Calculated properties

Formula; Symmetry; Functional; Remark; Formation energy [eV per atom]; experiment
NbKS3; R3m; LDA; -; -1.11; -
Ge2ZnO3; C2/m; rev-vdW-DF2; doubtful: it includes the strain energy of another functional's geometry; -1.27; -
WNbSe2Te2; P3m1; PBE+D3(BJ); -; -0.46; -
Cr2Ni12P7; P-6; PBE; -; -0.48; -
ordered SnS0.5Se0.5; R-3m; PBEsol; -; -0.45; -
SnHf2O6; P-3m1; PW91; doubtful: it includes the strain energy of another functional's geometry; -2.88; -
C15 Co2Ta; Fd-3m; PBE; -; -0.22; -
Pt5Pd4Fe2Mn; Pmm2; LDA; doubtful: it includes the strain energy of another functional's geometry; -0.12; -
MgNaAs; P4/nmm; SevenNet-0 (machine-learned potential); -; -0.65; -
Li6Cl5I; Cmmm; PET-OMat-S (machine-learned potential); -; -1.81; -
CrRhK6F12; R-3m; PBE; -; -2.58; -
MgAl2O4; Imma; r2SCAN; doubtful: it includes the strain energy of another functional's geometry; -3.28; MgAl2O4 (spinel, Fd-3m): formation enthalpy = -549.5 kcal/mol (298.15 K, activity-corrected Al-Mg melt equilibrium)